Computed values

clean W(110), ordered monolayer of the phosphonic acid C10H6F17O3P (R-PO(OH)2 → RPO3H* + ½ H2, R = 1H,1H,2H,2H-perfluorodecyl), molecules packed at 3.54 per nm², 1 to a cell by r2SCAN+rVV10 on rev-vdW-DF2 geometries (remark: this kind of calculation missed its lab check; such changes were mostly too negative) → work function change upon coating -0.25 eV
clean Cu(100), ordered monolayer of the amine C4H11N (R-NH2 → RNH2*, R = butyl), molecules packed at 5.26 per nm², 2 to a cell by rev-vdW-DF2 (remark: this kind of calculation missed its lab check; such changes were mostly too negative) → work function change upon coating -2.92 eV